Simulation summary

r²SCAN+rVV10 gives antipolar orthorhombic (Pbca) Hf0.5Zr0.5O2 doped with 12.5 cat.% Yb, charge-compensated by oxygen vacancies on 3.12% of the O sites (fully relaxed Hf14Zr14Yb4O62 supercell, one special quasi-random structure) (remark: not checked against measurements; 4f levels left out) a computed band gap (counting any defect levels) of 4.21 eV.

RPBE//rev-vdW-DF2 gives Si2H6* -> SiH3SiH2* + H* on RhSi(011) with the MnP structure, Si-terminated, in the b < a < c setting (remark: no saddle, as the path falls straight to the products) an energy of the proposed path's top above the adsorbed reactant of 0.07 eV and an energy of the proposed path's top relative to the gas-phase reactant of 0.15 eV.

B2GP-PLYP-D3(BJ)//ωB97X-D3(BJ) predicts that the gas-phase dissociative ionization e⁻ + BCl3(SMe2) → BCl3 + Me2S⁺ + 2 e⁻ (remark: not checked against measurements) has a thermochemical threshold energy at 0 K of 9.20 eV.

rev-vdW-DF2//r²SCAN+rVV10 gives the reaction AlI* + 2 F* → Al vacancy + AlF2I(g) at a top Al atom (originally bonded to 2 O and 2 F) on a-Al2O3 with 7.2 F/nm² (1.11 nm² supercell) (remark: not checked against measurements; one patch of a glass that a learned potential made; the surface is metastable, as it has a lower form) a desorption energy of the etch product of 2.73 eV.

HSE06 ΔSCF on r²SCAN+rVV10 geometries gives a C atom (in C12H29HfN3; bonded to 2 H, N and C; one of 5 alike) of the adsorbed product of the step O-Hf(NEt2)3* + H → O-Hf(NEt2)2(NEtCHMe)* + H2 (earlier: Hf(NEt2)4 binds at O-H and loses NEt2 as HNEt2) on α-cristobalite SiO2(101) surface with 4.9 single silanol groups per nm² (adsorbate coverage of 0.61 per nm²) (remark: not checked against measurements; the product may have lower forms) a core-level C 1s binding-energy shift (relative to C bonded to 2 H, N and C in gaseous Hf(NEt2)4) of 0.11 eV.

r2SCAN gives a Ga atom (bonded to 5 O; 3.81 Å from the defect) at interstitial H (charge -1; as H on metal; nearest metals Ga at 1.6 Å, Ga at 2.2 Å, In at 2.2 Å, Ga at 2.8 Å and Zn at 3.0 Å) in a-InGaZnO4 cooled at a rate of 270 × 10¹² K/s (remark: not checked against measurements; a learned potential made the glass; usually not the lowest form at this charge; without the cell's charged background, about 0.2 eV higher per unit of positive charge; with the core hole its sign may differ) an initial-state Ga 1s binding-energy shift (relative to its element's mean in the defect-free film) of -0.07 eV and an initial-state Ga 1s binding-energy shift (relative to the same atom without the defect) of -0.11 eV.

PBEsol ΔSCF on r²SCAN+rVV10 geometries predicts that a surface Cu atom (bonded to 9 Cu, and to O of the adsorbate; 0.1 Å above the adsorbate-free surface's top heavy atom; one of 5 alike) beside reacted Ge(OMe)4 (split into C3H9GeO3 (on Cu) and CH3O (on Cu)) on bare Cu(111) (coverage 1.14 per nm²) (remark: its lab check passed, but had no case like this; other products may be lower) has a core-level Cu 2p3/2 binding energy (from the Fermi level, calibrated to one measured line) of 932.46 eV and a core-level Cu 2p3/2 binding-energy shift (relative to the substrate's own line) of -0.35 eV.

r²SCAN+rVV10 gives NH2 adsorbed on Cl-terminated Si(111), with one Cl on each top Si atom (intact molecule, surface coverage 0.87 nm^-2) (remark: distant slab atoms move, so it may depend on the cell's size; at best metastable, as a reacted form is lower in r2SCAN+rVV10) a shortest bond from adsorbate N to surface Si of 1.78 Å, a shortest hydrogen bond (N-H···Cl, from the adsorbate's H to the acceptor) of 2.32 Å and a largest change in N-H bond length on adsorption of 0.002 Å.

r2SCAN gives an In atom (bonded to 5 O; 3.99 Å from the defect) at an O vacancy holding two H (charge 0; as two H on metals; the missing O was bonded to 4 In; nearest metals In at 2.3 Å, In at 2.6 Å, In at 2.6 Å, In at 2.8 Å and Zn at 3.0 Å) in amorphous indium zinc oxide with an atomic In:Zn ratio of 1:2 (remark: not checked against measurements; a learned potential made the glass; with the core hole its sign may differ) an initial-state In 1s binding-energy shift (relative to its element's mean in the defect-free film) of -0.04 eV and an initial-state In 1s binding-energy shift (relative to the same atom without the defect) of -0.17 eV.

HSE06 predicts that a substitutional O impurity (O(Ge)) in Ge (charge-state-specific ground-state geometry) has a relaxation volume (charge -1, Fermi level at the valence band top) of -11.2 Å³, a relaxation volume (charge -1, Fermi level at the conduction band bottom) of -19.4 Å³, a slope of the formation energy with tensile biaxial strain in the (001) plane (charge -1, Fermi level at the valence band top, minimum over orientations) of -3 meV/%, a slope of the formation energy with tensile biaxial strain in the (001) plane (charge -1, Fermi level at the valence band top, maximum over orientations) of 202 meV/%, a slope of the formation energy with tensile strain under uniaxial stress along [110] (charge -1, Fermi level at the valence band top, minimum over orientations) of -1 meV/% and a slope of the formation energy with tensile strain under uniaxial stress along [110] (charge -1, Fermi level at the valence band top, maximum over orientations) of 138 meV/%.

PBE0-D3(BJ)/SMD//B3LYP-D4 gives peracetic acid-mediated oxidation of the Ge–H bond of Ge(SiH3)2(OH)-H (a molecular model of SiGe) in water (concerted oxidation with 3 additional explicit waters, etchant concentration 1 mol L⁻¹) (remark: this method missed its lab check; B3LYP-D4 and ωB97M-V disagree, so the saddle may be misplaced; ωB97M-V's barriers for Ge and SiGe are far above those from measured etch rates) a Gibbs energy barrier at 25 °C (largest rise from the reactants or any minimum reached first) of 94.9 kJ/mol and a log10 of the Eyring rate per bond in s⁻¹ (25 °C, 1 mol/L of etchant) of -3.8.

ωB97M-V/SMD//B3LYP-D4 gives the SiON wet-etch step in which HF2⁻ cleaves the Si-O bond of the model cluster Si(OSiH3)2(NH2)-OSiH3 in water (1 M etchant, 3 more waters treated explicitly, associative channel) (remark: this method missed its lab check) an electronic energy of the reactant complex relative to the separated reactants of -29.4 kJ/mol, an electronic energy of the first transition state relative to the separated reactants (Si-F forms) of -42.1 kJ/mol, an electronic energy of the first intermediate relative to the separated reactants (adduct) of -105.6 kJ/mol, an electronic energy of the second transition state relative to the separated reactants (Si-F forms) of -74.7 kJ/mol, an electronic energy of the second intermediate relative to the separated reactants (adduct) of -126.0 kJ/mol and an electronic energy of the third transition state relative to the separated reactants (Si-O breaks) of -52.0 kJ/mol.

r²SCAN+rVV10 predicts that the etch reaction Mo(s) + 3 HCOOH(g) → Mo(HCOO)3(g) + 1.5 H2(g) of bulk Mo (Im-3m) has an overall reaction energy per atom removed of 0.42 eV.

PBE0-D3(BJ) on r²SCAN+rVV10 geometries predicts that the reaction Si-N + H2 → Si-H + H-N of one molecule with one Si-N bond in a-SiCN:H with 39 at.% H (modeled as Si36N22C28H54) (cleavage of one typical 1.78 Å bond between the attacked Si (bonded to 3 N, 1 C) and N (bonded to 3 Si, at 120° and 125° to the cleaved bond)) (remark: not checked against measurements; the glass is a bond-switching model) has an energy of the molecule beside the bond before it reacts (relative to the free gas and the empty glass) of -0.10 eV.

scalar-relativistic r²SCAN gives an isolated neutral V–As atom pair (lowest-lying state found, unrestricted orbitals) (remark: spin-contaminated, so the true ground state's may differ) a net number of unpaired spins (2 Å apart) of 2.

transition-state theory on r²SCAN+rVV10 predicts that the reaction C6H6N* + H2O → aniline + OH* at a full inhibitor layer of aniline (bound by aniline → C6H6N* + ½ H2; 2.0 per nm²) on Co(0001) (clean surface) (lateral cell area 1.47 nm², under 10 Pa of gas) (remark: this method missed its lab check on layers' densities and losses; an unconfirmed saddle; includes a rearrangement of the surface; the reference surface isn't in its lowest form; the saddle covers only part of the step; the top comes before the co-reactant splits; with estimated vibrations) has a Arrhenius activation energy of the reaction from the adsorbed state (250 °C) of 0.48 eV, a log10 of the prefactor of the reaction from the adsorbed state in s⁻¹ (250 °C) of 14.2 and a log10 of the rate constant of the reaction from the adsorbed state in s⁻¹ (250 °C) of 9.7.

transition-state theory on r²SCAN+rVV10 gives dimethylbis(methylcyclopentadienyl)hafnium adsorbed on a full inhibitor layer of butanethiol (bound by BuSH + OH* → C4H9S* + H2O; 3.3 per nm²) on amorphous HfO2 with 6.7 OH per nm² (1.19 nm² cell) (remark: not checked against measurements; one patch of a glass that a learned potential made; with estimated vibrations) a Arrhenius activation energy of molecular desorption (250 °C) of 0.69 eV, a log10 of the prefactor of molecular desorption in s⁻¹ (250 °C) of 18.4, a log10 of the rate constant of molecular desorption in s⁻¹ (150 °C) of 10.1, a log10 of the rate constant of molecular desorption in s⁻¹ (250 °C) of 11.7 and a log10 of the rate constant of molecular desorption in s⁻¹ (350 °C) of 12.8.

dielectric-dependent range-separated hybrid r²SCAN gives Cu substitutional at the Pt site of freestanding single-layer 1T-PtSe2 a most stable charge with Fermi level in mid gap of 0.00 e, a highest stable charge of 1 e and a lowest stable charge of -1 e.

PBE0-D4//rev-vdW-DF2 predicts that solid Au(PF3)Cl (molecular crystal, space group Pnma, 4 formula units per primitive cell) (remark: the same calculation in rev-vdW-DF2 missed its lab check on differences between like compounds; melting and decomposition are ignored) has a log10 of the vapor pressure in Pa (0 °C) of -2.0, a log10 of the vapor pressure in Pa (25 °C) of -0.6, a log10 of the vapor pressure in Pa (50 °C) of 0.5, a log10 of the vapor pressure in Pa (100 °C) of 2.3 and a sublimation temperature at a vapor pressure of 1 Torr of 366 K.

RPBE ΔSCF on r²SCAN+rVV10 geometries gives a Si atom (bonded to 2 F, and to 3 Ru of the surface) of intact adsorbed SiF2 on bare Ru(0001) slab (adsorbate coverage of 0.99 per nm²) (remark: its lab check passed, but had no case like this) a core-level Si 2p3/2 binding energy (from the Fermi level, calibrated to one measured line) of 100.38 eV.

r²SCAN+rVV10 gives rearranged bare β-Ga2O3(010) after HCl adsorption to a coverage of 7.3 nm⁻² (1.37 nm² supercell) (remark: a rebuilt layer, which a real surface needn't reach; from a provisional projection) a mean H-O ICOHP (added H bonded to 1 O) of -9.03 eV and a mean H-O bond order ICOBI (added H bonded to 1 O) of 0.74.

r2SCAN gives vacancy-mediated Ni diffusion in tetragonal Ti2N (No. 136) (replacing titanium, with a titanium-site vacancy as its partner) (remark: not checked against measurements) a solute-vacancy binding energy (positive if they attract) of 0.54 eV.

r2SCAN gives P on Sb's site in zinc-blende GaSb (F-43m) (neutral) an on-site force constant of P (in any direction) of 9.5 eV/Å².

PBEsol predicts that ferroelectric Pca21-phase ZrO2 with uncompensated V_O (4.69% of O sites) (stress-free Zr32O61 cell, monodomain, 1 = long axis, 3 = polarization direction with fluorite as the nonpolar reference) (remark: not checked against measurements) has a piezoelectric constant d33 of -5.8 pm/V, a piezoelectric constant d31 of -0.7 pm/V, a piezoelectric constant d32 of -2.7 pm/V, a piezoelectric constant d15 of -2.6 pm/V, a piezoelectric constant d24 of 9.2 pm/V and a piezoelectric constant d33,f of a clamped film (along c) of -7.02 pm/V.

ωB97M(2)//PBE0-D3(BJ) predicts that the gas-phase reaction ZrCpBr3 → ZrCpBr2 + Br (remark: not checked against measurements) has a bond dissociation enthalpy at 298 K of 392.7 kJ/mol.

ωB97M-V//ωB97X-D3(BJ) predicts that the gas-phase dissociative ionization e⁻ + Ir(NMe2) → Ir + NMe2⁺ + 2 e⁻ (remark: not checked against measurements; a ground state's spin is unsure; the ion is taken intact, though it has a lower isomer) has a thermochemical threshold energy at 0 K of 11.56 eV.

r²SCAN+rVV10 gives interstitial vanadium inside the layer in free-standing monolayer 2H-WSe2 (remark: the same atoms are lower as another defect; not checked against measurements) a binding energy of the free neutral atom to the sheet (positive if bound) of 1.59 eV.

HSE06 predicts that a near-interface Ge dangling-bond defect backed by one Ge and two Si at SiO2 on relaxed Si0.75Ge0.25(001) (distance from interface 1 into the Si0.75Ge0.25: 0.9 Å) (remark: one site in one model; this method failed its lab check on Si and SiC) has a transition level above valence band of Si0.75Ge0.25 (0/-1) of 0.48 eV, a transition level below conduction band of Si0.75Ge0.25 (0/-1) of 0.53 eV, a transition level above valence band of amorphous SiO2 (0/-1) of 4.64 eV and a transition level below conduction band of amorphous SiO2 (0/-1) of 2.83 eV.

LDA on r²SCAN+rVV10 geometries gives wurtzite GaN with Nb replacing Ga at the 180° domain wall on (21-30) (IDB*-type boundary kinked every 2½ cells, advancing by displacement of its kinks, defect in the +2 charge state, 87 Å² of wall per defect) (remark: not checked against measurements; uncorrected for its images' field, which can attract the wall) a barrier for the wall to step through the defect (easier direction) of 0.657 eV, a barrier for the wall to step through the defect (harder direction) of 0.661 eV, a highest overall climb for the wall to pass the defect (easier direction) of 1.350 eV and a highest overall climb for the wall to pass the defect (harder direction) of 1.350 eV.

r2SCAN gives a vacancy–O defect pair (V(Ge)–O(i)) in zinc blende Si0.5Ge0.5 (No. 216) (ordered alloy, ground-state structure in each charge state) (remark: not checked against measurements) a relaxation volume (charge 0) of -15.8 Å³, a slope of the formation energy with tensile biaxial strain in the (001) plane (charge 0, minimum over orientations) of 6 meV/%, a slope of the formation energy with tensile biaxial strain in the (001) plane (charge 0, maximum over orientations) of 312 meV/%, a slope of the formation energy with tensile strain under uniaxial stress along [110] (charge 0, minimum over orientations) of 3 meV/% and a slope of the formation energy with tensile strain under uniaxial stress along [110] (charge 0, maximum over orientations) of 153 meV/%.

r2SCAN gives oxygen vacancy near the a-SiO2/a-InGaZnO4 interface (model 2) (1.8 Å into the amorphous SiO2 from interface 1, total charge 0, reaction: Si-Si + NH3 → Si-NH2 + H-Si) (remark: one path at one site in one model; may include a change elsewhere in the stack; more than one step, with one saddle converged; only H's modes are counted, with one too many at the saddle; not checked against measurements) a zero-point correction to the forward barrier (with hydrogen) of -0.014 eV, a zero-point correction to the forward barrier (with deuterium) of -0.010 eV, a zero-point correction to the reverse barrier (with hydrogen) of 0.073 eV, a zero-point correction to the reverse barrier (with deuterium) of 0.051 eV, a zero-point correction to the reaction energy (with hydrogen) of -0.087 eV and a zero-point correction to the reaction energy (with deuterium) of -0.062 eV.

DD-RSH-CAM predicts that interstitial Cl in 4H-SiC (P63mc) has a distance from the Cl atom to its nearest neighbour, C (charge +1) of 1.67 Å, a distance from the Cl atom to its nearest neighbour, C (charge 0) of 1.68 Å and a distance from the Cl atom to its nearest neighbour, C (charge -1) of 1.69 Å.